Crystal  Space group  Method  Result
triclinic C12H6N2O9Re2  #2  r²SCAN+rVV10  volume 12.8 Å³ per atom
tetragonal HoCo2Ge2  #139  r2SCAN  enthalpy of formation -0.56 eV per atom